Simulation summary

tetragonal Si1 Ti1 W1 (I4mm) by GGA-PBEsol => density of states within about 0.2 eV of the Fermi energy 0.499 states/eV per atom, ⟨v_F⟩ 3.743 10⁵ m/s, orientationally averaged unscreened plasma frequency 3.725 eV, unscreened plasma energy in the basal plane 3.503 eV, Drude plasma energy ħω_p along the c axis 4.133 eV, direction-averaged ρλ 16.01 10⁻¹⁶ Ω m²